Simulation summary

We ran optB88-vdW on neutral Ba<sub>i</sub> in BaCu<sub>3</sub>S<sub>3</sub> (space group R-3, rhombohedral) (28-atom cell, chemical potentials of the pure elements) (remark: doubtful: it includes the strain energy of another functional's geometry) and found that its defect formation energy is -2.92 eV.
We ran HISS on HfLi<sub>2</sub>Au<sub>2</sub>Hg (space group Cm, monoclinic) and found that its electronic density of states near the Fermi level (within about 0.4 eV) is 0.276 states/eV per atom.
When BeZn<sub>2</sub>Hg<sub>2</sub>Te<sub>5</sub> (space group Pm, monoclinic) is calculated with r²SCAN, the crystallographic density D<sub>x</sub> is 6.521 g/cm^3, the average nearest-neighbour interatomic distance is 2.626 Å, the cell length a is 7.611 Å, the unit-cell edge length b is 4.388 Å, the length of lattice vector c is 18.17 Å and the β (conventional cell) is 98.28 degrees.
When a neutral S-on-Sn antisite in CdSnS2 (space group P4/mmm) (32-atom cell) is calculated with GGA-PBEsol, the electronic density of states near the Fermi level (within about 0.4 eV) is 0.222 states/eV per atom.
We ran GGA-PBEsol on neutral v<sub>S</sub> (4-fold site) in V<sub>2</sub>AuS<sub>4</sub> (space group Imm2, orthorhombic) (35-atom cell, chemical potentials of the pure elements) and found that its defect formation energy is 2.52 eV.
When ordered TaW<sub>0.5</sub>Mo<sub>0.5</sub> (space group P4/mmm, tetragonal) is calculated with PET-MAD-S 1.6 (machine-learned potential), the cell volume per atom is 16.8 Å³ per atom.
We ran r²SCAN on Sn<sub>P</sub> (4-fold site) in RbKAuP (space group Amm2, orthorhombic) (site fraction 1/8) and found that its net μ<sub>spin</sub> per cell is 1 Bohr magnetons and its largest local spin magnetic moment μ<sub>spin</sub> is 0.166 Bohr magnetons.
When the (10-10) surface of LaPdPb (space group P-62m) (6.7 Å film) is calculated with r²SCAN, the electronic density of states near the Fermi level (within about 0.2 eV) is 0.749 states/eV per atom.
When the (110) surface of La<sub>2</sub>O (space group P4/mmm, tetragonal) (5.1 Å thick film) is calculated with GGA-PBEsol, the work function φ is 2.33 eV.
When VPt<sub>4</sub> (space group I4/m, tetragonal) is calculated with PET-OMAD-S (machine-learned potential), the cell volume per atom is 14.5 Å³ per atom.
We ran r²SCAN on the (11-20) surface of InSn2Te3 (space group P-3m1) (8.8 Å film) and found that its average nearest-neighbour interatomic distance is 2.935 Å, its extent of the slab's atomic coordinates along the surface normal is 7.492 Å and its shortest interatomic distance d<sub>min</sub> is 2.828 Å.
When the (100) surface of K<sub>2</sub>MgH<sub>4</sub> (space group I4/mmm, tetragonal) (10.0 Å thick film) is calculated with HSE, the γ<sub>surf</sub> is 0.36 J/m^2.
When neutral V<sub>Ge</sub> (next to 3 Si and 1 Sn) in Si<sub>7</sub>Ge<sub>3</sub>Sn<sub>4</sub> (space group P1, triclinic) (28-atom supercell) is calculated with r²SCAN, the displacement d<sub>max</sub> of the most displaced host atom is 2.256 Å.
We ran HSE on the (11-20) surface of CsSrBiBr<sub>6</sub> (space group P312, trigonal) (3.8 Å thick film) and found that its CBM depth below vacuum is 3.65 eV.
When ZrSe<sub>2</sub>Br<sub>2</sub> (space group P-1, triclinic) is calculated with DFT-LDA, the computed largest eigenvalue gap in the neighborhood of the Fermi level is 1.096 eV and the computed E<sub>gap</sub> (HOMO-LUMO) is 1.096 eV.
When Pt<sub>5</sub>S<sub>4</sub>Se<sub>5</sub>Te (space group P3m1, trigonal) is calculated with rev-vdW-DF2, the computed E<sub>gap</sub> (HOMO-LUMO) is 0.000 eV.